Simulation summary

- InCu2Sc2 (space group P4/mbm, tetragonal), Pt_{Cu} defect, site fraction 1/12: hybrid DFT (HSE06) density of states within about 0.4 eV of the Fermi energy 0.524 states/eV per atom